Simulation summary

According to TM, a neutral O interstitial in Nb6SnS8 in P-3 (30-atom cell) has a density of states within about 0.4 eV of the Fermi energy of 0.261 states/eV per atom.
According to r²SCAN, the (100) surface plane of Co1 Hf1 Si3 in Cmmm, #65 (3.8 Å thick film) has a density of states within about 0.2 eV of the Fermi energy of 0.792 states/eV per atom.
According to DFT-LDA, Co6 Si4 Ti1 in P-6m2, #187 has a theoretical band gap Eg of 0.00 eV.
According to rMS-RPBEl, neutral V_As in As1 La2 Te1 in R-3m, #166 (relative to the pure elements, supercell of 28 atoms) (remark: doubtful: it includes the strain energy of another functional's geometry) has an energy of formation of 4.02 eV.
According to HSE12s, the (11-20) surface plane of In3 Ni1 Pd1 in P-3m1, #164 (8.9 Å thick film) has a theoretical band gap Eg of 0.00 eV.
At the SCAN+rVV10 level, As_Mo in wolframite-type MgMoO4 in P2/c, #13 (1-in-4 replacement) shows a net μ_spin per cell of 1 μB and a highest spin moment of any atom of 0.379 μB.
According to PBEsol+DMFT, the (001) surface plane of C4 Nb1 Ta4 in I4/m, #87 (4.4 Å thick film) has a largest screened d-shell local moment in the paramagnetic phase of 0.133 μB, a largest instantaneous d-electron local moment of 1.695 μB and a quasiparticle mass renormalisation of 1.028.
According to r²SCAN, a neutral Na vacancy (site 2 of 3) in Na3VBr6 in C2 (30-atom cell) has a net μ_spin per cell of 5 μB and a highest spin moment of any atom of 1.703 μB.